First-principles data

With r²SCAN+SOC, we obtain for CaY6Se8 [Fm-3m, #225] (remark: doubtful) a near-Fermi-level density of states (DOS, window half-width ≈ 0.4 eV) of 0.403 states/eV per atom.
Calculations on Y_Sr in SrMg6Al2 [P4/mmm, #123] (1 out of 4) with rev-vdW-DF2 yield a near-Fermi-level density of states (DOS, window half-width ≈ 0.4 eV) of 0.432 states/eV per atom.
Calculations on a (10-10)-oriented surface of AcOH [R-3m, #166] (film 6.0 angstroms in thickness) with hybrid DFT (HSE06) yield an electron affinity of 1.9 eV.
Calculations on a (101)-oriented surface of ScPt5Zn4 [P4/mmm, #123] (film 11.4 angstroms in thickness) with r²SCAN+D3(BJ)+SOC (remark: doubtful: it includes the strain energy of another functional's geometry) yield a surface energy σ of 2.2 J/m2.
Calculations on ScRhAs [Pnma, #62] with PET-MAD-S 1.6 (machine-learned potential) yield an E_form of -1.2 eV atom⁻¹.
With r²SCAN+D3(BJ)-ATM, we obtain for Cl_i× in VH4O2Cl2 [C2/m, #12] (supercell size: 45 atoms) (remark: not the ground state) a net spin magnetic moment per cell of 14 Bohr magnetons and a maximum site-projected spin moment of 2.274 Bohr magnetons.
With r²SCAN+rVV10, we obtain for Ta5AlSi2 [I4/mcm] a near-Fermi-level density of states (DOS, window half-width ≈ 0.4 eV) of 0.245 states/eV per atom.
Calculations on Pd4AlGaS6 [P1, #1] with DFT (r2SCAN) yield a reflectivity R(λ = 589 nm) of 45.09 %, a RI at 589 nm of 2.795, an extinction coefficient at 589 nm of 2.441, a RI at 193 nm of 2.133 and an extinction coefficient at 193 nm of 1.496.
With MACE-MPA-0 (machine-learned potential), we obtain for Ta_Si× (site 1 of 2) in ScSi2TaO8 [I-4, #82] (24-atom supercell, elemental reference states) an E_f of -0.3 eV.
Calculations on Zr substituting for Ti (site 1 of 5) in Ti5Ta3N4 [P4mm] (1 in 20) with DFT (r2SCAN) yield a near-Fermi-level density of states (DOS, window half-width ≈ 0.4 eV) of 0.646 states/eV per atom.
Calculations on a (100)-oriented surface of YRh2B2C [I4/mmm, #139] (film 9.4 angstroms in thickness) with DFT-LDA yield a near-Fermi-level density of states (DOS, window half-width ≈ 0.2 eV) of 0.317 states/eV per atom.
Calculations on V_Y× in AuCu3-type YTl3 [Pm-3m, #221] (32-atom cell, Tl-rich growth conditions) with WC (remark: doubtful: it includes the strain energy of another functional's geometry) yield an E_f of 1.1 eV.
Calculations on a (11-20)-oriented surface of La3N2S [P-3m1, #164] (film 5.7 angstroms in thickness) with DFT (PBEsol) yield a vacuum work function of 2.1 eV.
With r²SCAN+D3(BJ), we obtain for K_Sr in strontium dialuminate (SrAl4O7) [C2/c, #15] (1 out of 4) a net spin magnetic moment per cell of 1 Bohr magnetons and a maximum site-projected spin moment of 0.445 Bohr magnetons.
Calculations on a (100)-oriented surface of Cs2ZnSnTe4 [I-42m, #121] (film 4.5 angstroms in thickness) with HSE12s+SOC yield a calculated VBM–CBM gap of 2.2 eV.
Calculations on V_Al× in HfMn4Al [F-43m, #216] (24-atom supercell, elemental reference states) with mBEEF (remark: doubtful: it includes the strain energy of another functional's geometry) yield an E_f of 4.4 eV.
With hybrid DFT (HSE06), we obtain for Mg_Sn in IrSn [P-3m1, #164] (1 out of 18) a near-Fermi-level density of states (DOS, window half-width ≈ 0.4 eV) of 0.305 states/eV per atom.
Calculations on Cu3Nb2O8 [P-1] with DFT (r2SCAN) (remark: not the ground state) yield a net magnetization of 0.2 Bohr magnetons per atom.
Calculations on NiPtBi3 [P21/m, #11] with hybrid DFT (HSE06) yield a near-Fermi-level density of states (DOS, window half-width ≈ 0.4 eV) of 0.418 states/eV per atom.
With DFT (r2SCAN), we obtain for La2Ni3Pd2Au2 [Fmm2, #42] an E_form of -0.5 eV atom⁻¹.
Calculations on Cu_Co in Zr5CoPb3 [P63/mcm, #193] (1 out of 4) with PET-OMat-S (machine-learned potential) yield a ΔE_sub of 0.0 eV.
Calculations on Fe2Co3Ni4 [C2/m] with MEAM (force field) (remark: doubtful: it relaxed to a cell whose proportions differ from the given one's by over 8%) yield a mean atomic volume of 11 Å3/atom.
With HSEsol, we obtain for a (010)-oriented surface of ordered W0.2Mo0.8Ge2 [Fmmm, #69] (film 8.2 angstroms in thickness) a near-Fermi-level density of states (DOS, window half-width ≈ 0.2 eV) of 0.381 states/eV per atom.
Calculations on MgCuInTe3 [Cm, #8] with DFT (PBEsol) yield an E_form of -0.4 eV atom⁻¹.
With DFT (PBEsol), we obtain for He_i× in CsCl-type YbIn (32-atom supercell, elemental reference states) an E_f of 1.6 eV.
With r²SCAN+D3(BJ)-ATM, we obtain for Br_N in MgMoN2 [P63/mmc, #194] (1 out of 16) a calculated largest energy gap near the Fermi level of 0.214 eV and a calculated energy gap between occupied and unoccupied states of 0.000 eV.
Calculations on Ag2AsS3 [Cm, #8] with DFT (PBEsol) yield a near-Fermi-level density of states (DOS, window half-width ≈ 0.4 eV) of 0.394 states/eV per atom.
Calculations on Ga substituting for Si in Zn3Si3WO12 [R3] (1 in 6) with r²SCAN+rVV10 yield a net spin magnetic moment per cell of 1 Bohr magnetons and a maximum site-projected spin moment of 0.531 Bohr magnetons.
With SCAN+rVV10, we obtain for Ti2Ta2N3 [Fmmm, #69] a near-Fermi-level density of states (DOS, window half-width ≈ 0.4 eV) of 0.445 states/eV per atom.
With DFT-LDA, we obtain for a (10-11)-oriented surface of Co3Ga2Al2 [R-3m, #166] (film 10.2 angstroms in thickness) a calculated VBM–CBM gap of 0.0 eV.
With DFT (PBEsol), we obtain for cobalt pyroborate (Co2B2O5) [P-1, #2] a maximum site-projected spin moment of 2.538 Bohr magnetons.
Calculations on Nb_Ni× (site 1 of 2) in NbNi2 [P63/mmc, #194] (36-atom cell, Ni-rich growth conditions) with hybrid DFT (HSE06) (remark: doubtful: it includes the strain energy of another functional's geometry) yield an E_f of -0.4 eV.